Computed values

- InSe2O5F in C222_1, no. 20: r²SCAN electron DOS effective mass 1.5 m₀, 300 K effective density of conduction-band states NC 4.6e+19 cm^-3, energy separation between the two lowest conduction bands 0.00 eV, mh 3.8 m₀, mh* (DOS) 6.4 m₀, NV (300 K) 4.1e+20 cm^-3
- RuC4O4I2 in C2/c: r2SCAN+rVV10 electron DOS effective mass 4.8 m₀, 300 K effective density of conduction-band states NC 2.6e+20 cm^-3, energy separation between the two lowest conduction bands 0.08 eV, mh 5.9 m₀, mh* (DOS) 12 m₀, NV (300 K) 1.1e+21 cm^-3
- CsMgRuCl6 in P312, no. 149: r2SCAN+rVV10 electron DOS effective mass 12 m₀, 300 K effective density of conduction-band states NC 9.9e+20 cm^-3, energy of the next same-spin conduction band above the lowest conduction band 0.00 eV, mh 26 m₀, mh* (DOS) 14 m₀, NV (300 K) 1.4e+21 cm^-3
- ordered AgGaTe0.5Se1.5 in C2, no. 5: r2SCAN+rVV10 electron DOS effective mass 0.098 m₀, 300 K effective density of conduction-band states NC 7.7e+17 cm^-3, energy separation between the two lowest conduction bands 1.63 eV, mh 0.48 m₀, mh* (DOS) 0.56 m₀, NV (300 K) 1.1e+19 cm^-3
- CsPuCl4 in P21/c: r2SCAN+rVV10 electron DOS effective mass 6.6 m₀, 300 K effective density of conduction-band states NC 4.2e+20 cm^-3, energy of the next same-spin conduction band above the lowest conduction band 0.00 eV, E_CBM(opposite spin) − E_CBM 1.64 eV, mh* (DOS) 20 m₀, NV (300 K) 2.2e+21 cm^-3
- NaBaIF2 in P4mm, no. 99: r2SCAN+rVV10 electron DOS effective mass 0.43 m₀, 300 K effective density of conduction-band states NC 7.2e+18 cm^-3, energy separation between the two lowest conduction bands 0.77 eV, mh 1.6 m₀, mh* (DOS) 14 m₀, NV (300 K) 1.3e+21 cm^-3
- NaTlHg2Cl8 in P-1, no. 2: r2SCAN+rVV10 electron DOS effective mass 0.81 m₀, 300 K effective density of conduction-band states NC 1.8e+19 cm^-3, energy separation between the two lowest conduction bands 1.67 eV, mh 1.8 m₀, mh* (DOS) 4.4 m₀, NV (300 K) 2.3e+20 cm^-3
- C24H16Cd2N14O6 in P-1, no. 2: r2SCAN+rVV10 electron DOS effective mass 11 m₀, 300 K effective density of conduction-band states NC 9.7e+20 cm^-3, energy separation between the two lowest conduction bands 0.01 eV, mh 2.3 m₀, mh* (DOS) 5.0 m₀, NV (300 K) 2.8e+20 cm^-3